We ran LAK ΔSCF on r2SCAN geometries on an In atom (neighbours O at 2.10, 2.20, 2.25 and 2.27 Å; H at 1.78 Å; nearest metal Zn at 2.95 Å; 1.78 Å from the defect) at an O vacancy holding one H (charge -1; as H on metal; the missing O was bonded to 1 In, 1 Ga and 2 Zn; nearest metals Zn at 1.5 Å, Ga at 1.7 Å, Zn at 2.0 Å, In at 2.6 Å and Ga at 3.5 Å) in amorphous In-Ga-Zn oxide (In:Ga:Zn = 1:3:6) (remark: not checked against measurements; a learned potential made the glass; metals trap two of the electrons, and in HSE06 such forms are almost never as stable as charge +1; without the cell's charged background, about 0.2 eV higher per unit of positive charge) and found that its In 3d core-level shift (CLS) from the mean In binding energy in the pristine film is -0.17 eV. We ran HSE06 on r2SCAN+rVV10 geometries on HfO₂ + 6.25 at.% In (cation basis), orthorhombic Pbca, antipolar, with 1.56% of O sites empty to balance the dopant charge (+2% biaxial strain relative to the polar phase's (001) plane, lowest-energy orientation for this phase, one Hf₃₀In₂O₆₃ SQS cell) (remark: not checked against measurements) and found that its calculated band gap (counting any defect levels) is 5.19 eV. When O_i near the SiO₂/Al₀.₂₅Ga₀.₇₅N interface, both polar faces of Al₀.₂₅Ga₀.₇₅N (0.4 Å into the amorphous SiO2 from interface 2, the N face, (000-1), of Al0.25Ga0.75N against SiO2, bonded to 1 N + 1 Si at charge +1, bonded to 1 Al + 1 Ga + 1 Si at charge -2) is calculated with HSE06 hybrid DFT (remark: one site in one model; not converged with the cell's size; this method missed its lab check; includes rebonding), the ΔQ (0/-2) is 22.4 amu^½ Å. When V_O in a-SnO₂ is calculated with HISS (remark: a learned potential made the glass; leaves out levels buried in the valence band; some of its traps are shallow in r2SCAN, and may ionise in a larger cell), the standard deviation across sites of the occupied Kohn–Sham defect state energy, in the 0 charge state is 0.50 eV. We ran r2SCAN+rVV10 on a shorted capacitor of polar (Pca21) Hf0.5Zr0.5O2 (001) between Si-ended CoSi2(001) electrodes (8 cation planes thick, ordered alloy, fluorite-type CoSi2 strained to fit the film, abrupt single-domain model, polarization counted from cubic fluorite, with 1/2 O added and 1/2 H added for each outermost cation at its top interface, polarized away from the top interface) (remark: not checked against measurements; the electrode is strained by up to 5.1%; an electrode reconstructed) and found that its P⊥ (E = 0, mid-film structure, vs. cubic fluorite) is 46.3 μC/cm², its mid-film electric displacement is 44.1 μC/cm² and its out-of-plane strain at the film center relative to bulk with the same in-plane lattice parameters is 0.2 %. When the reaction O-H* + SiHMe(OEt)2 → O-SiHMe(OEt)* + EtOH (first ligand exchange) on α-cristobalite SiO₂(101) surface with 4.9 single silanol groups/nm² (cell area 1.63 nm²) is calculated with r2SCAN+rVV10, the highest occupied level of the slab relative to the vacuum level after the reaction and removal of any gaseous product is -7.10 eV, the vacuum-aligned lowest empty level of the slab after reaction and purge of any gaseous product is -1.06 eV and the outward dipole moment change Δμ per cell after the reaction step, relative to the surface before it, excluding any gas-phase product is 0.48 e Å. When Ga on Hf's site next to N on O's site in HfZrO4 (space group Pc) (polar orthorhombic phase, Hf and Zr in alternate (001) planes, charge +3, at a 3-fold site of O, C1 symmetry, local vibrational mode: the 2nd highest of 2 found about its light atoms, an asymmetric O-N-O stretch) is calculated with r2SCAN meta-GGA (remark: further local modes may be missing), the fraction of the mode's kinetic energy localized on the defect's N atom is 0.61, the modal KE fraction (O neighbour, 1.36 Å from defect N) is 0.26 and the modal KE fraction (O neighbour, 1.31 Å from defect N) is 0.09. When a nitrogen self-interstitial (Nᵢ) in aluminum nitride (overall spin moment 1 μB when the defect charge is +2, 2 μB when it is +1) is calculated with DD-r2SCAN (remark: such values missed their lab check), the classical (Franck-Condon) emission energy for radiative electron capture at charge +2 is 4.13 eV and the E_abs for hole photoemission to the valence band from q = +2 (vertical) is 2.52 eV. When self-trapped holes (a peroxide at charge +2) in amorphous Ga-Zn oxide (Ga:Zn = 1:1) (on atoms within a few Å of an O site at the top of the valence band, originally bonded to Ga at 1.99 Å, Zn at 2.00 Å, Zn at 2.04 Å, Ga at 2.05 Å) is calculated with HSE06 (relaxed in HSE06) (remark: a learned potential made the glass; not checked against measurements, and a related check on crystals missed; one site in one model), the (+2/0) level's depth below the conduction band minimum is 2.01 eV, the (+2/+1) level's depth below the conduction band minimum is 1.52 eV, the (+1/0) level's depth below the conduction band minimum is 2.50 eV, the (+2/0) level relative to the valence band maximum is 0.85 eV, the (+2/+1) level relative to the valence band maximum is 1.35 eV and the (+1/0) level relative to the valence band maximum is 0.36 eV. When vacancy-mediated indium diffusion in hexagonal tungsten carbide (space group P-6m2) (on the W sublattice, in a pair with one W vacancy) is calculated with optB86b-vdW on r2SCAN geometries (remark: not checked against measurements), the solute–vacancy binding enthalpy at 0 K (positive when the pair is bound) is 0.89 eV. When the homogeneous gas-phase protolytic reaction between Hf(CH₃O)₃F and CH₃OH producing Hf(CH₃O)₄ and HF is calculated with PW6B95-D3(BJ)//ωB97X-D3(BJ) (remark: the same calculation in ωB97M-V missed its lab check on transition metals' reaction enthalpies), the enthalpy of reaction at 298 K is 47.4 kJ/mol. We ran r2SCAN molecular dynamics on the recoil ejection of O from the surface of O-modified Al(110) (1.1 O nm⁻² added to the bare surface) (PKA: outermost O with 3 O–Al bonds to the surface, E_PKA = 9.075 eV, direction: outward normal, cell: 0.90 nm², temperature: 0 K, one trajectory) and found that its kinetic energy of the oxygen atom's motion normal to the surface at 64.16 fs into the trajectory is 0.64 eV and its kinetic energy of the oxygen atom's motion normal to the surface at 82.97 fs into the trajectory is 0.47 eV. When the reaction 2 N (adatoms) → N2(g) (desorption of a group V dimer) at two adatoms in neighbouring hollows (bare N and bare N) on clean Al0.25Ga0.75N(0001) with N adatoms (not counting the cost of moving one adatom there from the 2×2 pattern, 1.04 nm² cell) is calculated with HSE06-D3(BJ)//r2SCAN+rVV10 (remark: not checked against measurements; a higher saddle may lie on the way; a spin crossing wasn't calculated; its electronic state is in doubt; one random arrangement of the alloy), the forward reaction barrier, Ea,fwd is 2.75 eV. When the pre-reactive complex of the abstraction Nb(CH₃O)₅ + O → Nb(CH₃O)₄(HCHO) + OH in the gas phase (on the triplet surface) is calculated with ωB97M-V//ωB97X-D3(BJ) (remark: not checked against measurements), the H_rel (298 K, separated reactants as zero) is -58.8 kJ/mol. We ran binary-encounter-Bethe (BEB) theory on G0W0 levels//ωB97X-D3(BJ) on gaseous Ta(NEtMe)2 (name: bis(ethylmethylamido)tantalum) (remark: not checked against measurements) and found that its total ionization cross section at an incident electron energy of 50 eV is 30.1 Å², its total ionization cross section at an incident electron energy of 70 eV is 31.0 Å², its total ionization cross section at an incident electron energy of 100 eV is 29.6 Å², its total ionization cross section at an incident electron energy of 200 eV is 22.9 Å², its total ionization cross section at an incident electron energy of 500 eV is 13.2 Å² and its total ionization cross section at an incident electron energy of 1000 eV is 7.96 Å². We ran r2SCAN+rVV10 on polar orthorhombic (Pca21) Hf₀.₅Zr₀.₅O₂ with Y on 6.25% of the cation sites and P on 6.25% of the cation sites (zero stress, one Hf₁₄Zr₁₄Y₂P₂O₆₄ special quasirandom structure (SQS)) (remark: not checked against measurements) and found that its direction-averaged optical permittivity is 4.69. We ran PBEsol on r2SCAN+rVV10 geometries on free-standing GaN(110) film, zinc blende (F-43m), 10 cation layers (Miller indices referred to a 4.5 × 4.5 × 4.5 Å cell, 2×2 surface cell, 6 H₂O adsorbed per 57 Å² cell on each surface) (remark: the same calculation in r2SCAN+rVV10 missed its lab check) and found that its γ_surf (mean of both faces, relative to the crystal and free H2O at 0 K) is -1.00 J m-2 and its total-energy change on adsorption per H₂O added to the pristine slab (negative if stabilizing) is -1.754 eV. When the reaction HfH(NH2)Cl* → Hf(NH2)Cl* + H* on Hf/N-terminated HfN(100) is calculated with harmonic transition-state theory on r2SCAN+rVV10//rev-vdW-DF2 (remark: the same calculation in rev-vdW-DF2 missed its lab check on barriers), the log10(kf/s⁻¹) at 200 °C is 5.9, the log10(kf/s⁻¹) at 300 °C is 7.2, the log10(kf/s⁻¹) at 400 °C is 8.1 and the lg(k_rev/s⁻¹) at 300 °C, site-normalised, unit coverages is 9.2. When gaseous Cr(C2Me2)(CO)4 (name: (2-butyne)tetracarbonylchromium) is calculated with ωB97M-V//ωB97X-D3(BJ), the Cr 3d contribution to the orbital occupied by the extra electron at the optimized anion geometry is 54 %, the C 2p contribution to the orbital occupied by the extra electron at the optimized anion geometry is 26 %, the O 2p contribution to the orbital occupied by the extra electron at the optimized anion geometry is 9 %, the C 2s contribution to the orbital occupied by the extra electron at the optimized anion geometry is 5 % and the rms radius of the added electron's orbital at the anion equilibrium geometry is 1.8 Å. We ran optB88-vdW//rev-vdW-DF2 on the reaction Ni(CH2CHCH2)(Cp)* → Ni(CH2CHCH2)* + (Cp)* on Si-terminated NiSi2(111) precovered with 5.2 CH3 per nm² (supercell area of 1.15 nm²) (remark: the same calculation in rev-vdW-DF2 missed its lab check on clean surfaces' barriers; DFT didn't follow the whole path) and found that its reaction barrier measured from the adsorbed reactant is 0.67 eV and its apparent activation energy relative to the gas-phase reactant is -0.23 eV. When amorphous SrTiO₃ with one added Ni atom (charge state +2, EF at midgap, averaged over the lowest-energy site of each cell) is calculated with r2SCAN meta-GGA (remark: not checked against measurements; a learned potential made the glass), the solution energy with bulk nickel as the reference state is 0.11 eV and the solution energy relative to a free nickel atom is -4.48 eV. We ran binary-encounter-Bethe (BEB) theory on G0W0 levels//ωB97X-D3(BJ) on gaseous SrCl (name: strontium monochloride) (remark: not checked against measurements) and found that its electron energy at the ionization cross section maximum is 44 eV. When oxygen vacancy near the a-Hf₀.₅Zr₀.₅O₂/a-SiO₂ interface (0.3 Å into the amorphous Hf0.5Zr0.5O2 from interface 1, total charge 0, reaction: the O vacancy + H2 → 2 H on its cations) is calculated with r2SCAN+rVV10 (remark: one path at one site in one model; the H2 is bound to the site; the reactants have a lower arrangement; not checked against measurements), the energy of the reaction-path starting point relative to the neutral site and H₂ at infinite separation is 0.32 eV. We ran r2SCAN meta-GGA on C on Ge's site next to Si on Ge's site in diamond-cubic Ge (space group Fd-3m) (at the measured lattice, charge 0, C3v symmetry, atom: the defect's C, with 1 Si and 3 Ge as neighbours) and found that its Einstein frequency along the stiffest axis (all other atoms fixed) is 538 cm⁻¹, its Einstein wavenumber along the intermediate principal axis (all other atoms fixed) is 476 cm⁻¹ and its ν̃_E (softest axis, all other atoms fixed) is 475 cm⁻¹. We ran HSE06-D3(BJ)//r2SCAN+rVV10 on the ligand transfer F* + SiI4 → I* + SiFI3, which hands I to a top Li atom (originally bonded to 5 F) on LiF(100) surface (1.18 nm² supercell) (remark: r2SCAN+rVV10 missed its lab check on barriers; the product has a lower form) and found that its overall activation energy with desorption included, taken as the largest climb from any state to a later one is 2.04 eV. When Ge on Sb's site at the Ga core of the 30° Shockley partial in GaSb (space group F-43m) (Burgers vector 1/6⟨112⟩, line along ⟨110⟩, glide plane (111), core structure: glide set, with its core atoms paired along the line, one defect per 17.3 Å of line) is calculated with dielectric-dependent r2SCAN hybrid on r2SCAN geometries (remark: the same calculation in r2SCAN missed its lab check in Si; only the best place tried, as it's hardly bound or is repelled; includes the potential of a charged line, which depends on the cell; an electronic state is unsure), the binding energy to the dislocation in charge state -1 (positive = attractive) is -0.04 eV. When a Ga atom (bonded to 4 O; 3.96 Å from the defect) at an O vacancy (charge +2; the missing O was bonded to 1 In and 2 Ga; nearest metals Ga at 2.1 Å, In at 2.3 Å, Ga at 2.4 Å, Ga at 3.0 Å and In at 3.5 Å) in amorphous In-Ga oxide (In:Ga = 1:1) is calculated with HSE06 on r2SCAN geometries (remark: such values missed their lab check; a learned potential made the glass), the nuclear quadrupole coupling constant C_Q of ⁷¹Ga is -17.7 MHz. When a SiH₂I₂ adsorbate on Si-terminated TaSi₂(10-12) bearing 6.5 I atoms nm⁻² (supercell area of 1.53 nm²) is calculated with rev-vdW-DF2 (remark: this method missed its lab check on clean surfaces; the surface itself rearranges; an adsorbed state may be short-lived; it may split as it lands; the search may have missed a lower arrangement of the layer; it binds differently on the clean surface), the change in adsorbate binding energy from the clean surface (positive = weakened, negative = strengthened) is 0.67 eV. We ran PBEsol with a finer k-mesh on r2SCAN+rVV10 geometries on a shorted capacitor of polar (Pca21) HfO2 (001) between Ti-ended TiN(111) electrodes (8 cation planes thick, rock-salt TiN strained to fit the film, abrupt single-domain model, polarization counted from cubic fluorite, with 1/2 O added for each outermost cation at its top interface, polarized away from the top interface) (remark: not checked against measurements; includes any change in the interface's reconstruction) and found that its energy relative to the stoichiometric interface (O₂ reference at 0 K, uncorrected) is -5.41 eV per O added. We ran r2SCAN meta-GGA on an O-vacancy defect close to the Al₂O₃ (amorphous)/ZnO(11-20) heterointerface (1.7 Å inside amorphous Al₂O₃ from interface 1, site coordinated by 3 Al, Fermi level at the valence band maximum of ZnO, relative to O₂ molecules) (remark: one site in one model; a nearby site is lower; a lower state of another sort isn't counted; a lower structure may be missing; not checked against measurements) and found that its ΔEf, charge state +2 is 1.83 eV. When the reaction AlH3(N(CH3)3)* → AlH2(N(CH3)3)* + H* on Al-terminated Al3Ta(110) precovered with 5.7 I per nm² (1.4 nm² cell) is calculated with harmonic transition-state theory on rev-vdW-DF2 (remark: this method missed its lab check on clean surfaces' barriers; the layer rearranges into a higher form than its reference, and a lower one may exist; any barrier to entering the layer is left out; may be too fast, as any rise to the separated fragments isn't counted), the log10 of the unblocked reaction probability per gas-surface encounter at 300 °C (no blocking by the layer) is 0.0. We ran r2SCAN with semicore states on an In atom (bonded to 7 O at 2.13 to 2.58 Å) in amorphous phase of In-Ga-Zn-O with 2:1:2 cation stoichiometry (no defects, quench #5) (remark: such values missed their lab check, which had only other elements; a learned potential made the glass) and found that its ¹¹⁵In nuclear quadrupole coupling constant (C_Q) is -108 MHz.